DFT results

DFT (r2SCAN) run on wurtzite GaN (P63mc), interstitial Cu (remark: this charge state isn't settled) finished: QTAIM charge of the Cu atom with the defect in the +2 charge state = 0.64 e
r2SCAN+rVV10 run on Te-I, Cu interstitial (Cu_i) finished: QTAIM charge of the Cu atom with the defect in the +1 charge state = 0.25 e
DFT (r2SCAN) run on Ta3N5 (Cmcm), Cu on the Ta site (Cu_Ta), 8f site, 6-fold N coordination, ⟨d⟩ = 2.09 Å finished: QTAIM charge of the Cu atom with the defect in the +2 charge state = 1.09 e, QTAIM charge of the Cu atom with the defect in the +1 charge state = 1.02 e, QTAIM charge of the Cu atom with the defect in the -3 charge state = 1.03 e, QTAIM charge of the Cu atom with the defect in the -4 charge state = 0.81 e
DFT (r2SCAN) run on ZnO, Cu interstitial (Cu_i) finished: QTAIM charge of the Cu atom with the defect in the +2 charge state = 0.95 e, QTAIM charge of the Cu atom with the defect in the +1 charge state = 0.59 e
r2SCAN+rVV10 run on pristine Cu2O(111) surface, top Cu atom (originally bonded to 1 O), 1.24 nm² surface cell finished: atomic charge of Cu from Bader analysis = 0.33 e, minimum Cu-surface bond length = 1.89 Å
r2SCAN+rVV10 run on Cu(111) with an adatom, added Cu atom (originally bonded to 3 Cu) carrying 1 tfac (tfac = trifluoroacetylacetonate), 1.37 nm² cell finished: atomic charge of Cu from Bader analysis = 0.47 e, total Bader charge on the ligands = -0.72 e, outward relaxation of the Cu atom = 0.01 Å, minimum Cu-surface bond length = 2.37 Å, residual coordination number of the Cu atom to the surface = 3
r2SCAN+rVV10 run on CuCl2(001), top Cu atom (originally bonded to 4 Cl) carrying 2 hfac (the surface has 2 Cl fewer), 1.67 nm² surface cell (remark: a lower magnetic state may exist; its electronic state is in doubt) finished: atomic charge of Cu from Bader analysis = 1.26 e, total Bader charge on the ligands = -1.25 e, outward relaxation of the Cu atom = 4.14 Å, residual coordination number of the Cu atom to the surface = 0.0